DFT results

(100) tetragonal Al4RhIr3 surface (space group I4/mmm, #139), 8.4 Å thick film by PET-OMAD-S (machine-learned potential) -> surface formation energy 2.05 J m-2
Pt3Ni (space group Pmmm), (110) surface, 4.4 Å film by hybrid DFT (HSE06) (remark: doubtful: it includes the strain energy of another functional's geometry) -> surface formation energy 1.59 J m-2
(001) cubic InCo4S8 surface (space group F-43m, #216), 4.8 Å thick film by rMS-RPBEl (remark: doubtful: it includes the strain energy of another functional's geometry) -> surface formation energy 0.27 J m-2
Ta5Au (space group Cmmm), (100) surface, 5.1 Å film by PET-MAD-S 1.6 (machine-learned potential) -> surface formation energy 2.87 J m-2
(001) tetragonal IrMgGe surface (space group P4/nmm, #129), 12.3 Å thick film by DFT (PBEsol) -> surface formation energy 0.88 J m-2
(100) orthorhombic AlCo2YC surface (space group Cmcm, #63), 5.7 Å thick film by PET-OMat-S (machine-learned potential) -> surface formation energy 1.92 J m-2
(0001) hexagonal CrBa3N3 surface (space group P6_3/m, #176), 8.1 Å thick film by r2SCAN+rVV10 -> surface formation energy 0.75 J m-2
(100) tetragonal Ga2AuIrLa surface (space group P4/nmm, #129), 8.6 Å thick film by DFT (LDA) (remark: doubtful: it includes the strain energy of another functional's geometry) -> surface formation energy 1.28 J m-2
(10-10) hexagonal Nb3Ti3GeSi2 surface (space group P-62m, #189), 5.9 Å thick film by hybrid DFT (HSE06) (remark: doubtful: it includes the strain energy of another functional's geometry) -> surface formation energy 2.84 J m-2
(110) tetragonal Ni3Fe2Mn5 surface (space group P4/mmm, #123), 8.0 Å thick film by DFT (r2SCAN) -> surface formation energy 2.02 J m-2
(110) cubic Hf2C surface (space group Fd-3m, #227), 8.1 Å thick film by BLYP (remark: doubtful: it includes the strain energy of another functional's geometry) -> surface formation energy 2.49 J m-2
(100) orthorhombic ordered Rb0.5Li0.5Cl surface (space group Cmcm, #63), 4.1 Å thick film by HSEsol (remark: doubtful: it includes the strain energy of another functional's geometry) -> surface formation energy 0.21 J m-2